DFT results

compound & symmetry & experiment & theory & remark & result \\
\hline
Sb(0001)/1L SnS$_2$ junction & - & - & r²SCAN+rVV10 with HSE06 band edges & this method failed a lab check: a barrier's change between two contacts, against spectra & Schottky barrier height for electrons 0.212 eV; Schottky barrier height for holes 2.25 eV \\
rock-salt KI(100) on a wolframite InNbO$_4$(11$\bar{1}$) substrate, lattice match 2 & - & - & r²SCAN+rVV10 & - & W$_{sep}$ 0.442 J m-2; smallest cross-interface atomic separation 2.63 Å; interface dipole (ID) -1.13 eV \\
Fm-3m Co(110) on Pm-3m SrZrO3(110) & - & - & r²SCAN+rVV10 & - & smallest cross-interface atomic separation 1.91 Å; interface dipole (ID) 1.32 eV \\
cubic Ge(100) on a cubic Mg$_3$NF$_3$(100) substrate & - & - & r²SCAN+rVV10 & - & W$_{sep}$ 1.40 J m-2; smallest cross-interface atomic separation 2.18 Å; interface dipole (ID) 2.23 eV \\
Pnma Ni2Si(100) on P42/mmc PtS(101) & - & - & r²SCAN+rVV10 & this method failed a lab check: work of separation & W$_{sep}$ 2.30 J m-2 \\
Pnnm RuP2(101) on Fm-3m LiI(100) & - & - & r²SCAN+rVV10 & - & W$_{sep}$ 0.523 J m-2; smallest cross-interface atomic separation 2.65 Å; interface dipole (ID) 1.03 eV \\
P21/m Pt6Si5(001) on Fm-3m ZrO2(111) & - & - & r²SCAN+rVV10 with HSE06 band edges & this method failed a lab check: a barrier's change between two metals on one substrate & Schottky barrier height for electrons 1.81 eV; Schottky barrier height for holes 3.19 eV \\
NiAlGe & F$\bar{4}$3m, No. 216 & - & r2SCAN & - & E$_f$ -0.42 eV per atom \\
In0.25Al0.625Ga0.125As0.625P0.375/In0.3125Ga0.6875As on In0.5625Al0.4375P(001) & - & - & HSE06 + SOC & - & CBO (In$_{0.3125}$Ga$_{0.6875}$As − In$_{0.25}$Al$_{0.625}$Ga$_{0.125}$As$_{0.625}$P$_{0.375}$) -0.543 eV; VBO (In$_{0.25}$Al$_{0.625}$Ga$_{0.125}$As$_{0.625}$P$_{0.375}$ − In$_{0.3125}$Ga$_{0.6875}$As) -0.564 eV; calculated band gap of In$_{0.25}$Al$_{0.625}$Ga$_{0.125}$As$_{0.625}$P$_{0.375}$ 1.96 eV; calculated band gap of In$_{0.3125}$Ga$_{0.6875}$As 0.849 eV \\
CaZn$_2$Al$_4$ & Cmmm, No. 65 & - & r2SCAN & - & E$_f$ -0.20 eV per atom \\
vertical phosphorene/PbI$_2$ heterostructure of monolayers & - & - & r²SCAN+rVV10 & - & interlayer binding energy 12.2 meV/Å²; interface spacing 3.64 Å; interfacial dipole shift 0.0823 eV \\
fcc Cu(100) on a cubic Si(100) substrate, lattice match 3 & - & - & r²SCAN+rVV10 & this method failed a lab check: work of separation & W$_{sep}$ 2.57 J m-2 \\
Fm-3m Pd(111) on C2/c Ta2O5(100) & - & - & r²SCAN+rVV10 with HSE06 band edges & this method failed a lab check: a barrier's change between two metals on one substrate & Schottky barrier height for electrons 1.00 eV; Schottky barrier height for holes 3.68 eV \\
MAX-phase Ti$_2$GaN(0001)/antifluorite Na$_2$O(111) contact & - & - & r²SCAN+rVV10 with HSE06 band edges & this method failed a lab check: a barrier's change between two metals on one substrate & Schottky barrier height for electrons 2.39 eV; Schottky barrier height for holes 1.20 eV \\
orthorhombic BaTiO$_3$(100) on a tetragonal ZnSiAs$_2$(100) substrate, lattice match 3 & - & - & r²SCAN+rVV10 & - & smallest cross-interface atomic separation 3.36 Å \\
cation-ordered rock-salt Li$_3$NbO$_4$(110) on a rhombohedral KErS$_2$(10$\bar{1}$4) substrate, lattice match 2 & - & - & r²SCAN+rVV10 & - & W$_{sep}$ 0.746 J m-2; smallest cross-interface atomic separation 2.27 Å; interface dipole (ID) -0.501 eV \\
film of cubic CsBr(110) on hexagonal MoTe$_2$(0001) & - & - & r²SCAN+rVV10 with HSE06 band edges & - & VBO (CsBr − MoTe$_2$) -1.34 eV; CBO (CsBr − MoTe$_2$) 3.02 eV \\
fcc Pd(100)/tetragonal Sr$_2$ZnN$_2$(001) contact, lattice match 2 & - & - & r²SCAN+rVV10 with HSE06 band edges & this method failed a lab check: a barrier's change between two metals on one substrate & Schottky barrier height for electrons 1.07 eV; Schottky barrier height for holes 0.556 eV \\
film of orthorhombic BaBr$_2$(100) on cubic Sc$_2$O$_3$(100) & - & - & r²SCAN+rVV10 with HSE06 band edges & - & VBO (BaBr$_2$ − Sc$_2$O$_3$) 0.204 eV; CBO (BaBr$_2$ − Sc$_2$O$_3$) -0.289 eV \\
wurtzite InSb & - & InSb (zincblende, F-43m): shear modulus = 24.2 GPa (isotropic polycrystal average), Young's modulus = 61.9 GPa (isotropic polycrystal average) & r2SCAN & - & shear modulus 22 GPa; Young's modulus E 57 GPa \\
fcc Ag(111) on a rhombohedral NdAlO$_3$(0001) substrate, lattice match 4 & - & - & r²SCAN+rVV10 & this method failed a lab check: work of separation & W$_{sep}$ 0.647 J m-2 \\
ZrNbAl6 & P4/mmm & - & r2SCAN & - & E$_f$ -0.48 eV per atom \\
W(110) in contact with ThO$_2$(111) & - & - & r²SCAN+rVV10 with HSE06 band edges & - & Schottky barrier height for electrons 2.00 eV \\
Fm-3m Ag(100) on I4/m Ga2Te5(121) & - & - & r²SCAN+rVV10 with HSE06 band edges & this method failed a lab check: a barrier's change between two metals on one substrate & Schottky barrier height for electrons 0.674 eV; Schottky barrier height for holes 0.821 eV \\
interface between AuLu and SiO$_2$ & - & - & r2SCAN & a learned potential made the glass & eWF 3.63 eV; metal work function after separation from the dielectric 3.29 eV; rigid work of separation 1.97 J m-2 \\
film of orthorhombic RuSb$_2$(110) on hexagonal MoTe$_2$(0001) & - & - & r²SCAN+rVV10 with HSE06 band edges & - & VBO (RuSb$_2$ − MoTe$_2$) 0.131 eV; CBO (RuSb$_2$ − MoTe$_2$) -0.556 eV \\
Ta(110) in contact with C-ended Ti$_3$AlC(111) & - & - & r²SCAN+rVV10 & - & W$_{sep}$ 5.41 J m-2; work of adhesion (capped at twice the metal surface energy) 5.41 J m-2; θ$_c$ 26.9 degrees; equilibrium interface separation d$_{eq}$ 1.23 Å \\
film of orthorhombic Pb$_2$OClF(010) on cubic LaN(100) & - & - & r²SCAN+rVV10 with HSE06 band edges & - & VBO (Pb$_2$OClF − LaN) -2.70 eV; CBO (Pb$_2$OClF − LaN) -0.00991 eV \\
tetragonal AlInP$_2$(001) [zincblende (100)] on an orthorhombic SrBi$_2$Ta$_2$O$_9$(100) substrate & - & - & r²SCAN+rVV10 & - & smallest cross-interface atomic separation 2.15 Å; interface dipole (ID) -1.34 eV \\
a-SiO$_2$/a-HfO$_2$ heterostructure with a ternary oxide interlayer of 75 cation% Mg and 25 cation% Dy & - & - & r2SCAN & a learned potential made the glass & threshold voltage shift -0.281 V; change in thickness on adding the layer 1.75 Å; formation energy E$_f$ per cation (crystalline oxide reference) 0.044 eV \\
film of hexagonal MoS$_2$(0001) on rhombohedral MgPdF$_6$(0001), lattice match 2 & - & - & r²SCAN+rVV10 with HSE06 band edges & - & VBO (MoS$_2$ − MgPdF$_6$) 3.36 eV; CBO (MoS$_2$ − MgPdF$_6$) 0.567 eV \\
kagome CoSn(10$\bar{1}$0) on a tetragonal AgGaSe$_2$(110) substrate, lattice match 2 & - & - & r²SCAN+rVV10 & this method failed a lab check: work of separation & W$_{sep}$ 1.53 J m-2 \\